First-principles data

Formula	Symmetry	Method	Theoretical band gap with SOC [eV]
Ca1 Pt1 Sn2	Cmcm, no. 63	DFT (r2SCAN)	0.00